DFT results

Within r²SCAN, Cu self-diffusion along the coincidence interface of Cu(111) with Ta-terminated trigonal Ta2N(0001) (commensurate 13:9 interface supercell, rotated 13.9°, Ta2N strained -1.2%/-1.2%) (remark: this method missed its lab check; an idealized interface) is found to have an E_m of the Cu vacancy along [-101] of 1.22 eV, an E_m of the Cu vacancy along [1-21] of 1.22 eV, an E_m^SIA along [-101] for Cu of 0.24 eV and an E_m^SIA along [1-21] for Cu of 0.24 eV.